Crystal; Space group; Theory; Result
Nd4Cu2O7; C2/m; DFT-r2SCAN; "electron polaron coupling constant α 1.91; binding energy of the electron polaron 91 meV; m*_pol (electron) 0.68 m_0; hole–LO-phonon Fröhlich coupling αh 5.85; ⟨ħω_LO⟩ 47 meV"
tetragonal In2Zn5S8; #119; DFT-r2SCAN; static εr 9.4